DFT results

With PET-OMAD-S+D3(BJ) (machine-learned potential), we obtain for HfSe2Si2Zr (Imma) an E_f of -1.22 eV atom⁻¹.
Calculations on CSi20Sn3 (P3m1) with MACE-MPA-0 (machine-learned potential) yield an E_f of 0.12 eV atom⁻¹.
Calculations on Ta2NbC3 (I4/mmm) with SevenNet-0 (machine-learned potential) yield an E_f of -0.61 eV atom⁻¹.
Calculations on Co2Fe5MnNiPt (Pm) with MACE-MPA-0 (machine-learned potential) yield an E_f of 0.00 eV atom⁻¹.
With SevenNet-0+D3(BJ) (machine-learned potential), we obtain for SnS2 (Pa-3) an E_f of -0.33 eV atom⁻¹. Experiment gives SnS2 (hexagonal, P-3m1) a formation enthalpy of -153.6 kJ/mol (298.15 K).
Calculations on Cd2Te5Zn3 (I-4m2) with RPBE (remark: doubtful: it includes the strain energy of another functional's geometry) yield an E_f of -0.46 eV atom⁻¹.
Calculations on As2MnO8Sn (C2/m) with GGA-PBE yield an E_f of -1.34 eV atom⁻¹.
With BLYP, we obtain for Ga4InSb5 (Cm) (remark: doubtful: it includes the strain energy of another functional's geometry) an E_f of -0.15 eV atom⁻¹.
With DFT-LDA, we obtain for O4Rh2Zn spinel an E_f of -1.21 eV atom⁻¹.
Calculations on Pt4O4SeS3 (P3m1) with DFT-LDA (remark: doubtful: it includes the strain energy of another functional's geometry) yield an E_f of -0.52 eV atom⁻¹.
With PBEsol+D3(BJ), we obtain for CdZn3Se4 (P-43m) (remark: doubtful: it includes the strain energy of another functional's geometry) an E_f of -0.52 eV atom⁻¹.
With GGA-PBEsol, we obtain for AlBr4Li (Cmmm) an E_f of -1.35 eV atom⁻¹.
With GGA-PBEsol, we obtain for As2Ga3O12P (C2) an E_f of -1.75 eV atom⁻¹.
With GGA-PBEsol, we obtain for AgBiO2 (Pmc21) (remark: doubtful: it includes the strain energy of another functional's geometry) an E_f of -0.66 eV atom⁻¹.
With SCAN, we obtain for HfS2Se2Sn (Cm) (remark: doubtful: it includes the strain energy of another functional's geometry) an E_f of -0.96 eV atom⁻¹.
Calculations on a 2D slab of rhombohedral Bi2Se3 (number of layers: 1) with DFT-LDA (remark: doubtful: it includes the strain energy of another functional's geometry) yield an E_f of -0.30 eV atom⁻¹.
Calculations on a 2D slab of S2SeSn4Te with GGA-PBEsol (remark: doubtful: it includes the strain energy of another functional's geometry) yield an E_f of -0.27 eV atom⁻¹.
With SevenNet-0 (machine-learned potential), we obtain for Si4TaTi (Amm2) an E_f of -0.51 eV atom⁻¹.
With GGA-PBEsol, we obtain for AlIn2GaAs4 (P-42m) an E_f of -0.27 eV atom⁻¹.
With PBE+D3(BJ), we obtain for GaNbS2Se2 (Pm) an E_f of -0.67 eV atom⁻¹.
With PBE+D3(BJ), we obtain for WMo3SeTe7 (Pm) an E_f of -0.25 eV atom⁻¹.
With r²SCAN, we obtain for CdHg3Mg2Te6 (C2) an E_f of -0.53 eV atom⁻¹.
With GGA-PBEsol, we obtain for GaIn2Sb3 (P3m1) an E_f of -0.07 eV atom⁻¹.
With GGA-PBEsol, we obtain for BiMgN4SbZn (I-4m2) an E_f of 0.25 eV atom⁻¹.
Calculations on AlHf2N2ScZr2 (P3m1) with SevenNet-l3i5 (machine-learned potential) yield an E_f of -1.04 eV atom⁻¹.
With GGA-PBEsol, we obtain for HfO4W (Pc) an E_f of -2.65 eV atom⁻¹.
Calculations on GeN4Si2 (P2_1/m) with rVV10 (remark: doubtful: it includes the strain energy of another functional's geometry) yield an E_f of -0.75 eV atom⁻¹.
With GGA-PBEsol, we obtain for Ga3Al2AsSb4 (Cm) an E_f of -0.15 eV atom⁻¹.
With MACE-MPA-0 (machine-learned potential), we obtain for AsNiP (Pca2_1) an E_f of -0.29 eV atom⁻¹.
Calculations on MoN2W (Imm2) with GGA-PBEsol yield an E_f of -0.43 eV atom⁻¹.
Calculations on BeCd2SSe2 (Imm2) with GGA-PBE yield an E_f of -0.66 eV atom⁻¹.
Calculations on Cd4Li8PdSn3 (Pm-3m) with MACE-MPA-0 (machine-learned potential) yield an E_f of -0.34 eV atom⁻¹.